amorphous In_3W_1Zn_2O_x
functional: HSE
remark: a learned potential made the glass; not checked against measurements
In contribution to the conduction band minimum: 32 %
W contribution to the conduction band minimum: 3 %
Zn contribution to the conduction band minimum: 12 %
O contribution to the conduction band minimum: 53 %